Simulation summary

GGA-PBEsol predicts that VWFe2 in P4/mmm has a minimum optical phonon frequency ω_min at the Γ point (imaginary modes negative) of 129.6 cm⁻¹.
GGA-PBEsol gives Pb5S3Te2 in #166 a minimum optical phonon frequency ω_min at the Γ point (imaginary modes negative) of 27.61 cm⁻¹.
PET-MAD-S 1.6 (machine-learned potential) predicts that Sc2Pd2Ge3 in #63 has a minimum optical phonon frequency ω_min at the Γ point (imaginary modes negative) of 37.16 cm⁻¹.
GGA-PBEsol gives CaIr2Zn4 in #139 a minimum optical phonon frequency ω_min at the Γ point (imaginary modes negative) of 70.69 cm⁻¹.
GGA-PBEsol predicts that Ba2PdCuP2 in #187 has a minimum optical phonon frequency ω_min at the Γ point (imaginary modes negative) of 69.78 cm⁻¹.
PET-OMat-S (machine-learned potential) gives Ir4CuGa3 in #139 a minimum optical phonon frequency ω_min at the Γ point (imaginary modes negative) of 83.77 cm⁻¹.
MEAM (force field) gives Cr2Co in #139 (remark: doubtful: it relaxed to a cell whose proportions differ from the given one's by over 8%) a minimum optical phonon frequency ω_min at the Γ point (imaginary modes negative) of 113.8 cm⁻¹.
MACE-MPA-0 (machine-learned potential) predicts that SrMgPd4Sn2 in #166 has a minimum optical phonon frequency ω_min at the Γ point (imaginary modes negative) of 51.21 cm⁻¹.